We ran DFT (r2SCAN) on Ta5Si3B [P63/mcm] and found that its reflectance at 450 nm is 48 %, its reflectance at 550 nm is 54 %, its reflectance at 633 nm is 55 % and its reflectance at 650 nm is 55 %.

When lanthanum platinum arsenide (La₂PtAs) [Cmcm] is calculated with r²SCAN+rVV10, the reflectance at 450 nm is 42 %, the reflectance at 550 nm is 42 %, the reflectance at 633 nm is 44 % and the reflectance at 650 nm is 44 %.

We ran DFT (r2SCAN) on the Ca-La-Pd compound Ca₃La₃Pd₄ [Amm2] and found that its reflectance at 450 nm is 44 %, its reflectance at 550 nm is 53 %, its reflectance at 633 nm is 55 % and its reflectance at 650 nm is 55 %.

We ran DFT (r2SCAN) on the Pd-Cu-Zn compound Pd₄Cu₂Zn₃ [P3̄m1] and found that its reflectance at 450 nm is 57 %, its reflectance at 550 nm is 63 %, its reflectance at 633 nm is 68 % and its reflectance at 650 nm is 69 %.